{"compound": "rhombohedral ScBi₂FeO₆", "space_group": "R3", "system": "(0001) plane strained biaxially by +2.25%, remaining dimensions unchanged", "method": "PBEsol+U", "remark": "not the ground state", "largest spin moment on one atom [μB]": 4.237}
{"compound": "Ruddlesden-Popper Sr₃Mn₂O₇", "method": "revPBE", "largest spin moment on one atom [μB]": 2.722}